DFT results

1. Ga3LaPd2 (space group #191), at the lattice parameters of LaCu2Ga3: LAK density of states within about 0.2 eV of the Fermi energy 0.415 states/eV per atom
2. NbZn (space group #11), at the lattice parameters of MoZn: AM05 density of states within about 0.2 eV of the Fermi energy 0.616 states/eV per atom